DFT results

r2SCAN gives As<sub>Ge</sub> (site 2 of 5) in SnGe<sub>7</sub> (Amm2, No. 38) (14.3% As doping) a mean density of states in a window of roughly ±0.4 eV centred on E<sub>F</sub> of 0.245 states/eV per atom. PBE gives a neutral Mo-on-Se antisite (site 2 of 7) in W2Mo2Se7Te (Pm) (24-atom cell) a cell spin magnetic moment of 2 Bohr magnetons and a largest on-site spin moment of 1.951 Bohr magnetons.